With r²SCAN, we obtain for Ru2Th2Tl (No. 65) a dip position in the reflection spectrum of 600 nm and a reflectivity at the dip wavelength of 50 %.

With r²SCAN, we obtain for Hf3N6ScY2 (No. 12) a DOS at E_F of 0.22 per eV per atom.

Calculations on Au2PdSb6 (No. 162) with r²SCAN+rVV10 yield a volume per atom of 25.4 Å3/atom.

Calculations on Ca2H4Ni (No. 15) with HSE06 yield a calculated E_g (direct) of 2.23 eV and a calculated band gap including spin-orbit coupling of 2.13 eV.

Calculations on Bi2CaLa2 (No. 127) with r²SCAN+rVV10 (remark: metallic, and in good metals electrons carry most of the heat) yield a bulk-to-shear modulus ratio of 1.54, a compressional wave velocity of 3.60 km/s, a transverse elastic wave velocity v_t of 2.12 km/s, a Debye-averaged speed of sound of 2.35 km/s, a Debye characteristic temperature of 217 K and a minimum lattice contribution to the thermal conductivity of 0.42 W/(m K).

With r²SCAN, we obtain for As2Cu8P (No. 71) an interband ε_2 at 0.5 eV of 65, an interband ε_2 at 0.75 eV of 45, an interband ε_2 at 1 eV of 30, an interband ε_2 at 1.25 eV of 26, an interband ε_2 at 1.5 eV of 24 and an interband ε_2 at 2 eV of 17.

With r²SCAN, we obtain for AgMg6Pd10 (No. 162) a ρλ product along the least favorable axis of 19.6 ×10⁻¹⁶ Ω m².

With r²SCAN, we obtain for Au4PdTi (No. 12) a single-crystal elastic constant C46 of -15.4 GPa.

Calculations on CoFr3H6 (No. 225) with r²SCAN yield a m_e* (DOS) of 1.2 mₑ, an effective density of states in the conduction band at 300 K of 3.4e+19 per cm³, an energy separation between the two lowest conduction bands of 0.00 eV, a hole effective mass of 49 mₑ, an effective hole mass for density of states calculations of 43 mₑ and an effective DOS N_v (T = 300 K) of 7.2e+21 per cm³.

With r²SCAN, we obtain for Ag2BiSe4Y (No. 10) a single-crystal elastic constant C44 of 26.6 GPa, a single-crystal elastic constant C55 of 16.5 GPa, a single-crystal elastic constant C66 of 14.2 GPa, a single-crystal elastic constant C15 of 0.6 GPa, a single-crystal elastic constant C25 of 0.8 GPa and a single-crystal elastic constant C35 of -8.9 GPa.

With r²SCAN shifted to the HSE06 gap, we obtain for H2Yb (No. 62) a real part of the refractive index for E ∥ a at 589 nm of 3.89, a n_b(589 nm) of 3.88 and a refractive index n_c at 589 nm of 4.15.

With r²SCAN, we obtain for Cr4RbSe8Ti (No. 12) an average Bader volume of Rb of 27.9 Å^3, an average Bader volume of Cr of 10.8 Å^3, an average Bader volume of Ti of 10.1 Å^3 and an average Bader volume of Se of 28.7 Å^3.